RhNiAl2 (Cmmm) was studied in HSE03 (remark: doubtful: it relaxed to a cell whose proportions differ from the given one's by over 8%; without LO-TO splitting), where its maximum zone-center phonon frequency (no LO-TO splitting) equals 378 cm⁻¹.
HgNa₂SSe₃Sn (Cm, No. 8) was studied in HSE, where its calculated bandgap energy equals 1.64 eV.
Within PET-MAD-S 1.6 (machine-learned potential), AuAgBr<sub>6</sub> (R-3) is found to have a min. optical phonon freq. at Γ (imag. as negative) of 33.66 cm⁻¹.
PdNi<sub>2</sub>AgIn<sub>2</sub> (Cmmm) was studied in MACE-MPA-0 (machine-learned potential), where its min. optical phonon freq. at Γ (imag. as negative) equals 17.65 cm⁻¹.
Ca<sub>2</sub>PdZn<sub>2</sub> (Immm) was studied in HISS, where its average DOS within approximately ±0.2 eV of the Fermi level equals 0.411 states/eV per atom.
Within TM, ordered Mo<sub>2</sub>Si<sub>0.25</sub>Ge<sub>0.75</sub> (P422) is found to have a cell volume per atom of 15.0 Å³/atom.
Within r²SCAN, L10 AuCu ([110] axis strained by +2%, remaining dimensions unchanged) is found to have a min. optical phonon freq. at Γ (imag. as negative) of 131.2 cm⁻¹.
Al<sub>7</sub>P<sub>2</sub>As<sub>3</sub>Sb<sub>2</sub> (R3m) ((10-10) plane strained biaxially by -3%) was studied in PET-MAD-S 1.6 (machine-learned potential) (remark: without LO-TO splitting), where its maximum zone-center phonon frequency (no LO-TO splitting) equals 462 cm⁻¹.